Interstitial N in monoclinic ZrO2 [P21/c] (charge -2, spin 1/2, about C1 symmetry, nucleus: O with 4 Zr at 2.09 to 2.87 Å, 2.42 Å from the atom with the most spin) was studied in PBEsol on HSE06 geometries (remark: this charge is never the stable one), where its ¹⁷O A_iso equals -0.55 MHz, its ¹⁷O anisotropic HFCC A_aniso (A∥ = A_iso + 2A_aniso) equals -3.44 MHz, its ¹⁷O C_Q equals 1.52 MHz and its net unpaired spin inside the atomic Voronoi polyhedron equals 0.023 electrons.
Within DD-PBE0 on HSE06 geometries, interstitial H in monoclinic HfO2 [P21/c] (charge 0, spin 1/2, about C1 symmetry, nucleus: O with 4 Hf at 2.14 to 2.26 Å, 2.47 Å from the atom with the most spin) (remark: this charge is never the stable one) is found to have a ¹⁷O A_iso of -8.07 MHz, a ¹⁷O anisotropic HFCC A_aniso (A∥ = A_iso + 2A_aniso) of -4.43 MHz and a net unpaired spin inside the atomic Voronoi polyhedron of 0.024 electrons.